Calculated properties

Rb<sub>2</sub>Sb<sub>3</sub>Tl (No. 160) was studied in r2SCAN+rVV10, where its net magnetic moment μ equals 0.00 μB/atom.